Calculated properties

Within HSE06@PBE, monoclinic Ge3SSeTe (space group Cm) ([001] axis strained uniaxially by +1.6%) is found to have a calculated lowest direct band-gap energy E_dir of 0.273 eV.